DFT results

r²SCAN gives GaFeMgO4 (space group Imma) a density of 4.80 g/cm3, an E_hull (compound itself excluded from the hull) of 60 meV/atom and a crystal binding energy relative to isolated atoms of 5.10 eV/atom.
r²SCAN gives the (40-1) surface of Zr3Sc2N4 (space group C2/m) a γ_surf of 1.58 J/m².
r2SCAN+rVV10 gives fayalite (Fe2SiO4) a density of 4.50 g/cm3, an E_hull (compound itself excluded from the hull) of 103 meV/atom and a crystal binding energy relative to isolated atoms of 5.77 eV/atom. As measured, it has a density of 4.3928 g/cm³ (fayalite (olivine type), 298 K, X-ray density, X-ray diffraction).
r²SCAN gives YIr4B4 (space group P42/n) a V/N of 12.7 Å³/atom.